First-principles data

formula & symmetry & method & K$_0$ [GPa] \\
\hline
MoTiN$_2$ & P6$_3$/mmc, No. 194 & DFT (r2SCAN) & 328 \\
FeVSi & P$\bar{6}$2m, No. 189 & DFT (r2SCAN) & 181 \\
V3Ni & Pm-3n & DFT (r2SCAN) & 203 \\
TcMoTa$_2$ & Fm$\bar{3}$m, No. 225 & DFT (r2SCAN) & 256 \\
Ru$_2$MgY$_3$ & P4/mmm, No. 123 & DFT (r2SCAN) & 68 \\
Zr$_6$CoCl$_{15}$ & Im$\bar{3}$m, No. 229 & r²SCAN+rVV10 & 38 \\
Y2Mo4O15 & P21/c & DFT (r2SCAN) & 47 \\
antiperovskite InSc$_3$N & - & DFT (r2SCAN) & 113 \\
SrRhBi2 & Immm & r²SCAN+rVV10 & 67 \\
Lu5Te7 & C2/m & DFT (r2SCAN) & 55 \\
MnZrHf$_4$Sb$_2$ & I4/mcm, No. 140 & DFT (r2SCAN) & 118 \\
CaY5In3 & P63/mcm & DFT (r2SCAN) & 53 \\
double perovskite CaBa$_2$TeO$_6$ & - & DFT (r2SCAN) & 118 \\
SnGaCdSb$_3$ & Imm2, No. 44 & r²SCAN+rVV10 & 47 \\
NiTaSi & Pnma, No. 62 & DFT (r2SCAN) & 238 \\
Al$_{45}$V$_7$ & C2/m, No. 12 & DFT (r2SCAN) & 105 \\